a-SiO2 with a surface fluorine concentration of 4.1 at./nm², etch step (*O)2SiF2 + CF4(g) → (*O)SiF3 + *OCF3 (CF4 breaking the Si-O back bond; once the site has reacted with 1 HF), Si site, starting coordination 2 F (1.56, 1.57 Å) + 2 O (1.60, 1.60 Å), rupture of the 1.60 Å bond, lateral cell area 1.45 nm² by HSE06-D3(BJ)//r2SCAN+rVV10 (remark: r2SCAN+rVV10 missed its lab check on barriers; one patch of a glass that a learned potential made; one site of one small amorphous model; the surface is metastable, as it has a lower form) => activation barrier (from the adsorbed state) 3.43 eV, transition-state energy (relative to the separated reactants) 3.24 eV, reverse barrier 3.40 eV, overall barrier (largest rise from any state to a later one) 3.43 eV